First-principles data

* clean anatase TiO2(101) surface, surface O atom (bonded to 2 Ti, and to Ti of the adsorbate; level with the adsorbate-free surface's top heavy atom; one of 2 alike) beside intact adsorbed TiCl4, coverage = 0.86/nm2: r²SCAN+rVV10 shortest bond length O-Ti 1.94 Å, longest bond length O-Ti 2.05 Å, bond length O-Ti (to the adsorbate) 1.90 Å